Task: estimate the LDA result for a neutral vacancy on the Rh sublattice (V(Rh)) in tetragonal RhAl3 (P4_2/mnm) (32-atom cell, Rh-rich growth conditions) (remark: doubtful: it includes the strain energy of another functional's geometry).
Answer: E_f 3.03 eV

Q: What does vdW-DF-cx give for a neutral vacancy on the Al sublattice (V(Al)) in trigonal Sc3InAl2N6 (P-3m1) (48-atom supercell, referenced to the pure elements) (remark: doubtful: it includes the strain energy of another functional's geometry)?
A: The E_f is 8.00 eV.

Q: What does PBEsol give for a neutral Cd vacancy (site 3 of 4) in Cd4Zn2S3Te3 (P1) (24-atom cell, from the pure elements)?
A: The E_f is 2.56 eV.

Q: What does r²SCAN+D3(BJ)-ATM give for a neutral B vacancy in LiSr4B3N6 (Im-3m) (28-atom cell, from the pure elements)?
A: The E_f is 5.07 eV.

Task: estimate the PBEsol result for a neutral vacancy on the Ca sublattice (V(Ca)) in hexagonal Ca3Sn (P6_3/m) (24-atom cell, Ca-rich growth conditions).
Answer: E_f 0.78 eV

Q: What does MACE-MPA-0 (machine-learned potential) give for a neutral vacancy on the Co sublattice (V(Co)) (next to 6 Co, 4 Pt and 2 Rh) in tetragonal RhCo5Pt2 (I4/mmm) (32-atom supercell, referenced to the pure elements)?
A: The E_f is 1.42 eV.

Task: estimate the r2SCAN result for a neutral As vacancy (site 1 of 2) in CdAs2 (Pna21) (24-atom cell, Cd-rich).
Answer: E_f 1.67 eV

Q: What does OFR2 give for a neutral vacancy on the Ga sublattice (V(Ga)) in B2 RhGa (Pm-3m) (32-atom cell, Rh-rich growth conditions) (remark: doubtful: it includes the strain energy of another functional's geometry)?
A: The E_f is -0.52 eV.

Task: estimate the PBEsol result for a neutral vacancy on the Al sublattice (V(Al)) in cubic TiWMoAl (F-43m) (32-atom supercell, referenced to the pure elements).
Answer: E_f 1.84 eV

Q: What does r2SCAN give for a neutral Fe antisite on the Co site (Fe(Co)) in tetragonal CuFeCo4Se8 (I-4m2) (28-atom supercell, referenced to the pure elements) (remark: not the ground state; doubtful: the cell may not be fully relaxed)?
A: The E_f is 0.44 eV.

Task: estimate the HSE06 result for a neutral vacancy on the Mg sublattice (V(Mg)) in tetragonal MgPd5Te (P4/mmm) (28-atom supercell, referenced to the pure elements) (remark: doubtful: it includes the strain energy of another functional's geometry).
Answer: E_f 3.78 eV

Q: What does LDA give for a neutral Sr antisite on the Ca site (Sr(Ca)) (next to 4 Au, 8 Ca and 1 Sr) in tetragonal SrCa2Au (P4mm) (32-atom supercell, referenced to the pure elements) (remark: doubtful: it includes the strain energy of another functional's geometry)?
A: The E_f is 0.00 eV.

Q: What does PBEsol give for a neutral Pd antisite on the Hf site (Pd(Hf)) (6-fold site) in monoclinic Hf3Pt2PdZnIn2 (Cm) (27-atom supercell, referenced to the pure elements) (remark: doubtful: it relaxed to a cell whose proportions differ from the given one's by over 8%)?
A: The E_f is 1.54 eV.

Q: What does BEEF-vdW give for a neutral La vacancy in LaZnAl2Si (I4mm) (25-atom cell, from the pure elements) (remark: doubtful: it includes the strain energy of another functional's geometry)?
A: The E_f is 3.18 eV.

Task: estimate the PET-MAD-S 1.6 (machine-learned potential) result for a neutral H interstitial defect (H(i)) in orthorhombic AuBiOS (Cmme) (32-atom supercell, referenced to the pure elements) (remark: doubtful: the cell's symmetry or starting geometry may have kept it from a lower structure).
Answer: E_f 1.15 eV

Q: What does r2SCAN give for a neutral P antisite on the Cu site (P(Cu)) in trigonal LiYbCu2P2 (P-3m1) (24-atom supercell, referenced to the pure elements) (remark: doubtful)?
A: The E_f is 1.86 eV.

Q: What does PBEsol give for neutral interstitial Na (Na(i)) in rhombohedral NaGeP (R3m) (48-atom supercell, referenced to the pure elements) (remark: doubtful)?
A: The E_f is 1.17 eV.

Q: What does LDA give for a neutral vacancy on the Ca sublattice (V(Ca)) in rhombohedral CaRuPd2Ga4 (R-3m) (32-atom supercell, referenced to the pure elements) (remark: doubtful: it includes the strain energy of another functional's geometry)?
A: The E_f is 3.34 eV.

Task: estimate the PBEsol result for a neutral vacancy on the O sublattice (V(O)) (site 2 of 4) in monoclinic MgHfTi2O7 (C2) (33-atom supercell, referenced to the pure elements).
Answer: E_f 6.19 eV

Q: What does PBEsol give for a neutral vacancy on the Pt sublattice (V(Pt)) (site 1 of 5) in monoclinic Pt5Pd7 (Cm) (36-atom cell, Pd-rich growth conditions)?
A: The E_f is 1.13 eV.

Task: estimate the r²SCAN+rVV10 result for a neutral Zr vacancy in FeZrF6 (Fm-3m) (32-atom cell, from the pure elements) (remark: doubtful: the run may have ended in a false, metastable or unconverged electronic or spin state).
Answer: E_f 10.41 eV

Task: estimate the r2SCAN result for a neutral Sn-on-Pb antisite (site 2 of 5) in Pb5SnS3Se3 (Pm) (24-atom cell, from the pure elements).
Answer: E_f 0.52 eV

Q: What does r2SCAN give for a neutral P vacancy in InPO4 (I41/amd) (36-atom cell, from the pure elements)?
A: The E_f is 12.90 eV.

Q: What does HSE06 give for a neutral Al antisite on the W site (Al(W)) in hexagonal Nb2WAlC2 (P6_3mc) (48-atom supercell, referenced to the pure elements) (remark: doubtful: it includes the strain energy of another functional's geometry)?
A: The E_f is 0.54 eV.